First-principles data

GaMgZn (space group #107) by DFT-PBEsol -> resistivity times mean free path, ρλ (along c) 9.073 10⁻¹⁶ Ω m²
Au₂CaSrZn₂ (space group #164) by DFT-PBEsol -> resistivity times mean free path, ρλ (along c) 34.91 10⁻¹⁶ Ω m²
CInScTi₂ (space group #123) by DFT-r2SCAN -> resistivity times mean free path, ρλ (along c) 14.45 10⁻¹⁶ Ω m²
Zn2Si (space group P-3m1) by DFT-PBEsol (remark: doubtful) -> resistivity times mean free path, ρλ (along c) 5.583 10⁻¹⁶ Ω m²